Q: What does rev-vdW-DF2 give for W_Si in CoSi2(111) (Si termination, depth 1.5 Å) (remark: this method missed its lab check on pure metals; the thin clean slab is slightly more stable with its upper planes slid)?
A: The substitution energy E_sub (W on the Si site, elemental solid reference states) is 1.02 eV and the ΔE_seg (this site minus the equivalent site at 6.1 Å depth) is 0.19 eV.

Task: estimate the r²SCAN-D4//ωB97X-D3(BJ) result for the gas-phase DI channel e⁻ + AlHF → 2e⁻ + AlH⁺ + F (remark: not checked against measurements).
Answer: thermodynamic energy threshold E_thr at 0 K 13.57 eV

Q: What does PBE0-D3(BJ)//ωB97X-D3(BJ) give for the gas-phase dissociative ionization e⁻ + Co(MeCp)(CO)2 → Co(MeCp)(CO) + CO⁺ + 2 e⁻ (remark: not checked against measurements; the double hybrid and the other functionals disagree)?
A: The thermodynamic energy threshold E_thr at 0 K is 15.38 eV.

Task: estimate the ωB97M-V//r²SCAN+rVV10 result for the reaction Mo(NtBu)2(NMe2)* + H2 → MoH(NtBu)(NHtBu)(NMe2)* on amorphous Si3N4 with 4.3 NH2 and 4.3 NH per nm², carrying the product of N-H* + Mo(NtBu)2(NMe2)2 → N-Mo(NtBu)2(NMe2)* + HNMe2 (2.33 nm² cell) (remark: not checked against measurements; its edge-sharing tetrahedra may be unusually reactive; one patch of a glass that a learned potential made; the slab has a lower form).
Answer: activation barrier from the adsorbed state 1.43 eV, transition-state energy referenced to the reactants at infinite separation 1.31 eV and ΔE_r for forming the adsorbed products from the non-interacting reactants 0.19 eV